[r²SCAN+rVV10 with HSE06 band edges] cubic TaRuSb (100) covered by cubic RuSe₂ (100): valence-band edge of RuSe₂ above that of TaRuSb = -0.704 eV, conduction-band edge of RuSe₂ above that of TaRuSb = -0.724 eV
[r²SCAN+rVV10 with HSE06 band edges] hexagonal ZnO (0001)A covered by rhombohedral RbNdO₂ (0001), fit 2 (remark: 4f levels left out): valence-band edge of RbNdO₂ above that of ZnO = 1.71 eV, conduction-band edge of RbNdO₂ above that of ZnO = 3.98 eV
[r²SCAN+rVV10 with HSE06 band edges] monoclinic TaON (100) covered by orthorhombic Sr₃SiO (010): valence-band edge of Sr₃SiO above that of TaON = 2.77 eV, conduction-band edge of Sr₃SiO above that of TaON = 0.378 eV
[r²SCAN+rVV10 with HSE06 band edges] hexagonal Zr₂N₂S (0001) covered by orthorhombic Cu₂HgSiSe₄ (110): valence-band edge of Cu₂HgSiSe₄ above that of Zr₂N₂S = 0.495 eV, conduction-band edge of Cu₂HgSiSe₄ above that of Zr₂N₂S = 0.104 eV
[r²SCAN+rVV10 with HSE06 band edges] rhombohedral ZnCO₃ (101̄4) covered by orthorhombic ThS₂ (011): valence-band edge of ThS₂ above that of ZnCO₃ = 2.21 eV, conduction-band edge of ThS₂ above that of ZnCO₃ = -1.98 eV
[r²SCAN+rVV10 with HSE06 band edges] rhombohedral Al₂O₃ (011̄2) covered by orthorhombic GeSe (100): valence-band edge of GeSe above that of Al₂O₃ = 3.43 eV, conduction-band edge of GeSe above that of Al₂O₃ = -3.43 eV
[r²SCAN+rVV10 with HSE06 band edges] hexagonal MnTe (101̄0) covered by tetragonal CuAlTe₂ (001): valence-band edge of CuAlTe₂ above that of MnTe = -0.556 eV, conduction-band edge of CuAlTe₂ above that of MnTe = 0.490 eV
[r²SCAN+rVV10 with HSE06 band edges] Pm-3m SrTiO3(100) on Pnma Sb2Se3(100): valence-band edge of SrTiO₃ above that of Sb₂Se₃ = -1.41 eV, conduction-band edge of SrTiO₃ above that of Sb₂Se₃ = 0.581 eV
[r²SCAN+rVV10 with HSE06 band edges] monoclinic SrBiO₃ (010) covered by cubic NiO (100): valence-band edge of NiO above that of SrBiO₃ = -0.929 eV, conduction-band edge of NiO above that of SrBiO₃ = 2.61 eV
[r²SCAN+rVV10 with HSE06 band edges] tetragonal Ca₂ZnN₂ (001) covered by cubic NaCl (100): valence-band edge of NaCl above that of Ca₂ZnN₂ = -4.75 eV, conduction-band edge of NaCl above that of Ca₂ZnN₂ = 0.334 eV
[r²SCAN+rVV10 with HSE06 band edges] cubic Si (110) covered by rhombohedral AgInO₂ (011̄2): valence-band edge of AgInO₂ above that of Si = -1.25 eV, conduction-band edge of AgInO₂ above that of Si = -0.748 eV
[r²SCAN+rVV10 with HSE06 band edges] orthorhombic BaSiN₂ (010) covered by tetragonal InGaSb₂ (100) [zincblende (110)]: valence-band edge of InGaSb₂ above that of BaSiN₂ = -0.119 eV, conduction-band edge of InGaSb₂ above that of BaSiN₂ = -4.14 eV
[r²SCAN+rVV10 with HSE06 band edges] InSe (0001) [P6₃/mmc] covered by tetragonal TlInSe₂ (100): valence-band edge of TlInSe₂ above that of InSe = 0.0102 eV, conduction-band edge of TlInSe₂ above that of InSe = -0.163 eV
[r²SCAN+rVV10 with HSE06 band edges] tetragonal CdZnTe₂ (100) [zincblende (110)] covered by cubic KZnF₃ (110), fit 2: valence-band edge of KZnF₃ above that of CdZnTe₂ = -3.50 eV, conduction-band edge of KZnF₃ above that of CdZnTe₂ = 1.34 eV
[r²SCAN+rVV10 with HSE06 band edges] F-43m GaN(110) on P4mm BaTiO3(110): valence-band edge of GaN above that of BaTiO₃ = 1.63 eV, conduction-band edge of GaN above that of BaTiO₃ = 1.35 eV
[r²SCAN+rVV10 with HSE06 band edges] cubic MgO (100) covered by hexagonal K₃Bi (101̄1): valence-band edge of K₃Bi above that of MgO = 3.98 eV, conduction-band edge of K₃Bi above that of MgO = -2.55 eV
[r²SCAN+rVV10 with HSE06 band edges] cubic BAs (110) covered by tetragonal Ba₂CaWO₆ (112): valence-band edge of Ba₂CaWO₆ above that of BAs = -3.79 eV, conduction-band edge of Ba₂CaWO₆ above that of BAs = -1.30 eV
[r²SCAN+rVV10 with HSE06 band edges] tetragonal LaOF (101) covered by trigonal Nd₂O₂Se (0001) (remark: 4f levels left out): valence-band edge of Nd₂O₂Se above that of LaOF = 1.80 eV, conduction-band edge of Nd₂O₂Se above that of LaOF = -1.62 eV
[r²SCAN+rVV10 with HSE06 band edges] F-43m InP(111)B on P-3m1 Ge2Sb2Te5(0001): valence-band edge of InP above that of Ge₂Sb₂Te₅ = -0.133 eV, conduction-band edge of InP above that of Ge₂Sb₂Te₅ = 0.916 eV
[r²SCAN+rVV10 with HSE06 band edges] tetragonal PbTiO₃ (210) covered by cubic Li₃NbO₄ (100): valence-band edge of Li₃NbO₄ above that of PbTiO₃ = -1.72 eV, conduction-band edge of Li₃NbO₄ above that of PbTiO₃ = 0.906 eV
[r²SCAN+rVV10 with HSE06 band edges] hexagonal GaS (0001) covered by cubic ZrO₂ (111), fit 2: valence-band edge of ZrO₂ above that of GaS = -1.85 eV, conduction-band edge of ZrO₂ above that of GaS = 0.870 eV
[r²SCAN+rVV10 with HSE06 band edges] R-3m KTbS2(0001) on F-43m GaAs(111)A, fit 3 (remark: 4f levels left out): valence-band edge of KTbS₂ above that of GaAs = 0.592 eV, conduction-band edge of KTbS₂ above that of GaAs = 2.43 eV
[r²SCAN+rVV10 with HSE06 band edges] cubic CaSe (100) covered by hexagonal InGaO₃ (112̄0): valence-band edge of InGaO₃ above that of CaSe = -1.87 eV, conduction-band edge of InGaO₃ above that of CaSe = -1.41 eV
[r²SCAN+rVV10 with HSE06 band edges] Fm-3m PbS(110) on Cmcm CaPtO3(110): valence-band edge of PbS above that of CaPtO₃ = 0.610 eV, conduction-band edge of PbS above that of CaPtO₃ = -2.06 eV